First-principles data

Al-substituting S at the [001] symmetric tilt Σ5 (310) grain boundary in CsCl-type NiAl, one segregated atom for every 0.78 nm² of boundary
functional: r²SCAN
remark: not checked against measurements
segregation energy from a substitutional site in bulk NiAl (negative if bound) (most stable site): -1.66 eV